Calculated properties

At the DFT (r2SCAN) level, As at the Σ5 (210)[001] symmetric tilt grain boundary in bcc Mo (substituting on the most open Mo site, one solute atom per 0.89 nm²) (remark: this method missed its lab check) shows a segregation energy ΔE_seg from a bulk Mo substitutional site (negative if bound) of -0.25 eV.